Calculated properties

compound & space group & theory & remark & ΔE$_{mix}$ vs. Immm K$_{2}$TlI$_{3}$ and Immm Rb$_{2}$TlI$_{3}$ [meV atom⁻¹] \\
\hline
monoclinic KRbTlI$_{3}$ & C2/c & optB86b-vdW & doubtful: it includes the strain energy of another functional's geometry & 0.952 \\